Ge4Se3S [P-1, triclinic], point defect Br_S, ordered alloy, under the most favorable growth conditions for the defect, Δμ_Br = -1.08 eV and Δμ_S = -0.6 eV relative to the elemental phases by r²SCAN+rVV10 with HSE06 band edges + a hydrogenic model with r²SCAN's band mass (remark: not checked against measurements) -> ΔEf(q = 0) with the Fermi energy at the VBM 1.74 eV
zircon-type ZrSiO4, point defect Ce_Zr, dopant-favourable growth limit, (Δμ_Ce, Δμ_Zr) = (-8.97, -9.29) eV with respect to the elements by r²SCAN with HSE06 band edges (remark: not checked against measurements) -> ΔEf(q = 0) with the Fermi energy at the VBM 0.61 eV, ΔEf(q = -1) with the Fermi energy at the VBM 4.69 eV, ΔHf (EF = E_VBM + Eg/2) 0.61 eV
MgZn7Se8 [F-43m], interstitial As, an ordered alloy, in the growth that favours it most, with chemical potentials relative to the elements of 0 eV for As by r²SCAN with HSE06 band edges (remark: a lower state may be missing; not checked against measurements) -> ΔEf(q = +2) with the Fermi energy at the VBM 1.73 eV, ΔEf(q = +1) with the Fermi energy at the VBM 2.07 eV, ΔEf(q = 0) with the Fermi energy at the VBM 3.49 eV, ΔEf(q = -1) with the Fermi energy at the VBM 5.23 eV, ΔHf (EF = E_VBM + Eg/2) 3.32 eV
cubic Y2O3 [Ia-3], Ru on Y's site, on the 8a site with 6 O neighbours at a mean 2.28 Å, in the growth that favours it most, with chemical potentials relative to the elements of 0 eV for Ru and -6.74 eV for Y by r²SCAN with HSE06 band edges (remark: not checked against measurements) -> ΔEf(q = +2) with the Fermi energy at the VBM -3.54 eV, ΔEf(q = +1) with the Fermi energy at the VBM -1.41 eV, ΔEf(q = 0) with the Fermi energy at the VBM 1.65 eV, ΔEf(q = -1) with the Fermi energy at the VBM 5.53 eV, ΔEf(q = -2) with the Fermi energy at the VBM 10.75 eV, ΔEf(q = -3) with the Fermi energy at the VBM 15.83 eV
MgZnSe2 [P-4m2, tetragonal], point defect Nb_Zn, ordered alloy, under the most favorable growth conditions for the defect, Δμ_Nb = -0.41 eV and Δμ_Zn = -0.16 eV relative to the elemental phases by r²SCAN+rVV10 with HSE06 band edges (remark: an unsure finite-size correction; not checked against measurements) -> ΔEf(q = +3) with the Fermi energy at the VBM -0.75 eV
bixbyite Dy2O3, point defect S_O, dopant-favourable growth limit, (Δμ_S, Δμ_O) = (-0.59, -2.25) eV with respect to the elements by r²SCAN with HSE06 band edges (remark: an unsure finite-size correction; the guest's 4f shell is frozen; not checked against measurements) -> ΔEf(q = +3) with the Fermi energy at the VBM -1.57 eV
MgZn3Se4 [P-43m, cubic], point defect Re_Mg, ordered alloy, Re and Mg chemical potentials of 0 and 0 eV, respectively, referenced to the pure elements by r²SCAN with HSE06 band edges (remark: the defect may not keep this charge in a larger cell; an unsure finite-size correction; not checked against measurements) -> ΔEf(q = +4) with the Fermi energy at the VBM 3.75 eV
Ga3AlP4 [P-43m, cubic], point defect Na_Ga, ordered alloy, under the most favorable growth conditions for the defect, Δμ_Na = -0.71 eV and Δμ_Ga = -0.74 eV relative to the elemental phases by r²SCAN with HSE06 band edges (remark: not checked against measurements) -> ΔEf(q = 0) with the Fermi energy at the VBM 3.35 eV, ΔEf(q = -2) with the Fermi energy at the VBM 4.72 eV, ΔHf (EF = E_VBM + Eg/2) 2.43 eV